V2Te3 (space group R-3c), neutral vanadium self-interstitial, 30-site supercell
functional: HSE06
total spin moment per cell: 1.316 Bohr magnetons
largest atomic spin magnetic moment: 2.521 Bohr magnetons

AlFe3Y2 (space group R-3m), neutral V_Y, 24-site supercell
functional: HSE06
remark: doubtful
total spin moment per cell: 27.38 Bohr magnetons

ordered Mg0.125Cd0.5Hg0.375S (space group P3m1), Al_Hg (site 3 of 3), on 1 of 9 sublattice sites
functional: PBEsol
remark: doubtful
total spin moment per cell: 0.295 Bohr magnetons
largest atomic spin magnetic moment: 0.021 Bohr magnetons

AlPS3Se (space group P1), Br_S (site 2 of 3), on 1 of 18 sublattice sites
functional: PBEsol
total spin moment per cell: 1 Bohr magnetons
largest atomic spin magnetic moment: 0.215 Bohr magnetons